LAK gives Al2InN4Sc (R-3m, no. 166) a computed bandgap energy of 2.2 eV.
PBE+D3(BJ) gives a neutral Se monovacancy (site 1 of 3) in ordered MoS0.5Se1.5 (P3m1, no. 156) (supercell size: 24 atoms, reference: pure elements) a defect formation enthalpy ΔHf of 3.1 eV.
PBE predicts that the (010) surface of TiB (Pnma) (6.1 Å film) (remark: doubtful: it includes the strain energy of another functional's geometry) has a surface formation energy of 3.2 J m⁻².
PET-OMat-S (machine-learned potential) predicts that an Au atom occupying a Rh lattice site in GaLi2Rh (F-43m, no. 216) (1/8 substitution) has an energy of substitution of -0.1 eV.